Simulation summary

Within PBE, Hf2PbSi3N8 (space group C2) (remark: doubtful: it includes the strain energy of another functional's geometry) is found to have an energy of mixing from Pb3Si3N8 and Hf3Si3N8 in the C2 structure of 29.86 meV/atom.